Simulation summary

Si-N bond-breaking reaction in wet etching of silicon nitride by aqueous F⁻ (cluster model Si(NH2)2(OH)-NH2), 3 additional explicit water molecules, 1 M etchant, associative mechanism by B3LYP-D4/C-PCM (remark: this method missed its lab check; ωB97M-V's Si-N barriers are far below those from measured etch rates) => Gibbs energy rise at 25 °C (between the two points that set ωB97M-V's barrier) 70.5 kJ/mol
H3PO4 attack on a Si(OH)2F-OSiH3 cluster representing SiO2 with Si–O bond rupture in aqueous medium, 3 additional explicit water molecules, 1 M etchant, associative mechanism by B3LYP-D4/C-PCM (remark: this method missed its lab check) => Gibbs energy rise at 25 °C (between the two points that set ωB97M-V's barrier) 63.3 kJ/mol
aqueous cleavage of the In-N bond of [In(OH)3-NH2]⁻ (a cluster model of InN in an alkali) by HF with H3O⁺, via initial addition of the incoming ligand to the metal, 1 M etchant as a preformed complex, 3 added explicit waters by B3LYP-D4/C-PCM (remark: this method missed its lab check; the metal has fewer neighbors than in many solids, so may react far more easily than its film; the metal may hold too few waters; ωB97M-V's barriers on metals are below measured ones) => Gibbs energy rise at 25 °C (between the two points that set ωB97M-V's barrier) 50.0 kJ/mol
Sc-O bond breaking by H2O2(aq), without O-O scission, in Sc2O3 modeled as a Sc(OH)2(H2O)-OSc(OH)2(H2O) cluster, 3 additional explicit water molecules, 1 M etchant, pathway in which the metal first binds the incoming group by B3LYP-D4/C-PCM (remark: this method missed its lab check; the metal has fewer neighbors than in many solids, so may react far more easily than its film; the metal may hold too few waters; ωB97M-V's barriers on metals are below measured ones; forms with a further bridge, which can be much lower, were left out) => Gibbs energy rise at 25 °C (between the two points that set ωB97M-V's barrier) 42.2 kJ/mol